- monoclinic ordered SrAl0.5Ga0.5SiH (Pm, #6): PET-OMat-S (machine-learned potential) energy of mixing from SrAlSiH and SrGaSiH in the P3m1 structure 1.527 meV/atom